Computed values

Calculations on polar orthorhombic (Pca21) ZrO2 with Gd on 12.5% of the cation sites and F on 6.25% of the anion sites (stress-free, one quasi-random Zr28Gd4O60F4 cell) with HSE06 (remark: not checked against measurements) yield a K_VRH of 196 GPa and a modulus of rigidity (Hill average) of 96 GPa.
Calculations on polar orthorhombic (Pca21) Hf0.5Zr0.5O2 with La on 6.25% of the cation sites and compensating vacancies on 1.56% of the O sites (stress-free, one quasi-random Hf15Zr15La2O63 cell) with PBEsol (remark: not checked against measurements) yield a K_VRH of 198 GPa and a modulus of rigidity (Hill average) of 97 GPa.
Calculations on polar orthorhombic (Pca21) Hf0.5Zr0.5O2 with Ge on 9.38% of the cation sites (stress-free, one quasi-random Zr15Hf14Ge3O64 cell) with PBEsol (remark: not checked against measurements; uncertain, as one strain is very soft) yield a K_VRH of 190 GPa and a modulus of rigidity (Hill average) of 86 GPa.
With r2SCAN+rVV10, we obtain for HfO2 in the monoclinic P21/c phase, Ta substituting on 6.25% of cation sites and N on 3.12% of anion sites (fully relaxed Hf30Ta2O62N2 supercell, one special quasi-random structure) (remark: not checked against measurements) a K_VRH of 204 GPa and a modulus of rigidity (Hill average) of 105 GPa.
Calculations on HfO2:Ce (Pca2₁, Ce on 6.25% of cation sites) (fully relaxed Hf30Ce2O64 supercell, one special quasi-random structure) with r2SCAN+rVV10 (remark: not checked against measurements) yield a K_VRH of 225 GPa and a modulus of rigidity (Hill average) of 115 GPa.
Calculations on ZrO2 in the polar orthorhombic Pca2_1 structure with La replacing 12.5% and Ge replacing 6.25% of the cations, charge-balanced by vacancies on 3.12% of the O sites (fully relaxed Zr26La4Ge2O62 supercell, one special quasi-random structure) with r2SCAN (remark: not checked against measurements; the polar phase is strongly distorted; a more distorted form of the stress-free polar phase is lower) yield a K_VRH of 164 GPa and a modulus of rigidity (Hill average) of 70 GPa.
With r2SCAN+rVV10, we obtain for t-phase ZrO2 (P42/nmc) with 6.25% B (cation-site basis) and 1.56% compensating O vacancies (O-site basis) (fully relaxed Zr30B2O63 supercell, one special quasi-random structure) (remark: not checked against measurements; the tetragonal cell is distorted, and is tetragonal only on average) a K_VRH of 200 GPa and a modulus of rigidity (Hill average) of 72 GPa.
With HSE06, we obtain for the polar Pca2₁ phase of Hf0.5Zr0.5O2 with 12.5 cat.% In and 12.5 cat.% Ta (fully relaxed Hf12Zr12In4Ta4O64 supercell, one special quasi-random structure) (remark: not checked against measurements) a K_VRH of 179 GPa and a modulus of rigidity (Hill average) of 102 GPa.
With r2SCAN, we obtain for Hf0.5Zr0.5O2 in the polar orthorhombic Pca2_1 structure with La replacing 3.12% and Sc replacing 3.12% of the cations, charge-balanced by vacancies on 1.56% of the O sites (fully relaxed Hf15Zr15LaScO63 supercell, one special quasi-random structure) (remark: not checked against measurements) a K_VRH of 203 GPa and a modulus of rigidity (Hill average) of 104 GPa.
Calculations on t-phase HfO2 (P42/nmc) with 12.5% Fe (cation-site basis) and 3.12% compensating O vacancies (O-site basis) (fully relaxed Hf28Fe4O62 supercell, one special quasi-random structure) with r2SCAN+rVV10 (remark: not checked against measurements; the tetragonal cell is distorted, and is tetragonal only on average) yield a K_VRH of 219 GPa and a modulus of rigidity (Hill average) of 87 GPa.
With r2SCAN+rVV10, we obtain for Sn-doped tetragonal Hf0.5Zr0.5O2 (P42/nmc) with 18.8% of the cation sites substituted (fully relaxed Hf13Zr13Sn6O64 supercell, one special quasi-random structure) (remark: not checked against measurements) a K_VRH of 152 GPa and a modulus of rigidity (Hill average) of 48 GPa.
Calculations on Ce-substituted Hf0.5Zr0.5O2 (monoclinic, P21/c) with a Ce cation fraction of 12.5% (fully relaxed Hf14Zr14Ce4O64 supercell, one special quasi-random structure) with r2SCAN+rVV10 (remark: not checked against measurements) yield a K_VRH of 151 GPa and a modulus of rigidity (Hill average) of 80 GPa.
Calculations on polar orthorhombic (Pca21) ZrO2 with Ge on 6.25% of the cation sites (stress-free, one quasi-random Zr30Ge2O64 cell) with r2SCAN (remark: not checked against measurements) yield a K_VRH of 184 GPa and a modulus of rigidity (Hill average) of 87 GPa.
Calculations on polar orthorhombic (Pca2_1) ZrO2, Ge on 6.25% of cation sites, dopants filling adjacent cation planes in turn, planes normal to the polar phase's c axis (σ = 0, Zr30Ge2O64 supercell) with r2SCAN+rVV10 (remark: not checked against measurements; uncertain, as one strain is very soft) yield a K_VRH of 188 GPa and a modulus of rigidity (Hill average) of 69 GPa.
With r2SCAN+rVV10, we obtain for Al:HfO2 (polar Pca2_1, 12.5% cation substitution, adjacent cation planes ⊥ a filled in sequence, compensating vacancies on 3.12% of O sites) (σ = 0, Hf28Al4O62 supercell) (remark: not checked against measurements; uncertain, as one strain is very soft) a K_VRH of 180 GPa and a modulus of rigidity (Hill average) of 90 GPa.
With r2SCAN+rVV10, we obtain for t-phase ZrO2 (space group P42/nmc) with 3.12 cation% Y and 3.12 cation% Ta (fully relaxed Zr30YTaO64 supercell, one special quasi-random structure) (remark: not checked against measurements) a K_VRH of 192 GPa and a modulus of rigidity (Hill average) of 65 GPa.
With r2SCAN+rVV10, we obtain for polar Pca2₁ Hf0.5Zr0.5O2 containing Gd on 18.8% of cation sites together with compensating O-site vacancies on 4.69% of O sites (fully relaxed Hf13Zr13Gd6O61 supercell, one special quasi-random structure) (remark: not checked against measurements; the polar phase is strongly distorted; a more distorted form of the stress-free polar phase is lower) a K_VRH of 198 GPa and a modulus of rigidity (Hill average) of 81 GPa.
Calculations on monoclinic (P21/c) Hf0.5Zr0.5O2 with Sc on 6.25% of the cation sites, compensating vacancies on 1.56% of the O sites and uncompensated vacancies on 3.12% of the O sites (stress-free, one quasi-random Hf15Zr15Sc2O61 cell) with r2SCAN+rVV10 (remark: not checked against measurements) yield a K_VRH of 169 GPa and a modulus of rigidity (Hill average) of 91 GPa.
With r2SCAN+rVV10, we obtain for tetragonal (P42/nmc) HfO2 with Sc on 6.25% of the cation sites and W on 3.12% of the cation sites (stress-free, one quasi-random Hf29Sc2WO64 cell) (remark: not checked against measurements) a K_VRH of 192 GPa and a modulus of rigidity (Hill average) of 51 GPa.
With HSE06, we obtain for Hf0.5Zr0.5O2:Te (Pca2₁, Te on 12.5% of cation sites) (fully relaxed Hf14Zr14Te4O64 supercell, one special quasi-random structure) (remark: not checked against measurements) a K_VRH of 192 GPa and a modulus of rigidity (Hill average) of 99 GPa.
With r2SCAN, we obtain for polar orthorhombic (Pca21) HfO2 with Bi on 6.25% of the cation sites and compensating vacancies on 1.56% of the O sites (stress-free, one quasi-random Hf30Bi2O63 cell) (remark: not checked against measurements) a K_VRH of 202 GPa and a modulus of rigidity (Hill average) of 106 GPa.
Calculations on polar orthorhombic (Pca21) HfO2 with Y on 6.25% of the cation sites, compensating vacancies on 1.56% of the O sites and uncompensated vacancies on 1.56% of the O sites (stress-free, one quasi-random Hf30Y2O62 cell) with LDA (remark: not checked against measurements) yield a K_VRH of 226 GPa and a modulus of rigidity (Hill average) of 107 GPa.
With r2SCAN+rVV10, we obtain for tetragonal (P42/nmc) Hf0.5Zr0.5O2 with Eu on 18.8% of the cation sites and compensating vacancies on 4.69% of the O sites (stress-free, one quasi-random Hf13Zr13Eu6O61 cell) (remark: not checked against measurements; the tetragonal cell is distorted, and is tetragonal only on average; nearer to cubic than to tetragonal) a K_VRH of 207 GPa and a modulus of rigidity (Hill average) of 85 GPa.
Calculations on O-deficient orthorhombic Pca2_1 ZrO2 with uncompensated vacancies on 4.69% of the O sites (σ = 0, Zr32O61 supercell) with r2SCAN (remark: not checked against measurements) yield a K_VRH of 193 GPa and a modulus of rigidity (Hill average) of 102 GPa.
With r2SCAN+rVV10, we obtain for t-phase ZrO2 (P42/nmc) with 12.5% Cr (cation-site basis) and 3.12% compensating O vacancies (O-site basis) (fully relaxed Zr28Cr4O62 supercell, one special quasi-random structure) (remark: not checked against measurements; the tetragonal cell is distorted, and is tetragonal only on average) a K_VRH of 203 GPa and a modulus of rigidity (Hill average) of 86 GPa.
With r2SCAN+rVV10, we obtain for Zn-substituted m-phase ZrO2 (P21/c) with a Zn cation fraction of 9.38% and a compensating O-vacancy fraction of 4.69% (fully relaxed Zr29Zn3O61 supercell, one special quasi-random structure) (remark: not checked against measurements) a K_VRH of 180 GPa and a modulus of rigidity (Hill average) of 78 GPa.
With PBEsol, we obtain for polar Pca2₁ ZrO2 containing Cd on 6.25% of cation sites together with compensating O-site vacancies on 3.12% of O sites (fully relaxed Zr30Cd2O62 supercell, one special quasi-random structure) (remark: not checked against measurements) a K_VRH of 196 GPa and a modulus of rigidity (Hill average) of 89 GPa.
Calculations on tetragonal (P42/nmc) Hf0.5Zr0.5O2 with Si on 3.12% of the cation sites (stress-free, one quasi-random Zr16Hf15SiO64 cell) with r2SCAN+rVV10 (remark: not checked against measurements) yield a K_VRH of 146 GPa and a modulus of rigidity (Hill average) of 39 GPa.
With r2SCAN+rVV10, we obtain for tetragonal P42/nmc HfO2 co-doped with Ta on 12.5% of cation sites and N on 6.25% of anion sites (fully relaxed Hf28Ta4O60N4 supercell, one special quasi-random structure) (remark: not checked against measurements; the tetragonal cell is distorted, and is tetragonal only on average) a K_VRH of 195 GPa and a modulus of rigidity (Hill average) of 68 GPa.
With r2SCAN+rVV10, we obtain for Er-substituted m-phase Hf0.5Zr0.5O2 (P21/c) with an Er cation fraction of 6.25% and a compensating O-vacancy fraction of 1.56% (fully relaxed Hf15Zr15Er2O63 supercell, one special quasi-random structure) (remark: not checked against measurements) a K_VRH of 191 GPa and a modulus of rigidity (Hill average) of 93 GPa.
With r2SCAN+rVV10, we obtain for polar Pca2₁ ZrO2 containing Cd on 9.38% of cation sites together with compensating O-site vacancies on 4.69% of O sites (fully relaxed Zr29Cd3O61 supercell, one special quasi-random structure) (remark: not checked against measurements; the polar phase is strongly distorted) a K_VRH of 193 GPa and a modulus of rigidity (Hill average) of 75 GPa.
Calculations on Gd/F co-substituted polar orthorhombic HfO2, Gd at 6.25% of the cation sublattice and F at 3.12% of the anion sublattice (fully relaxed Hf30Gd2O62F2 supercell, one special quasi-random structure) with HSE06 (remark: not checked against measurements) yield a K_VRH of 211 GPa and a modulus of rigidity (Hill average) of 110 GPa.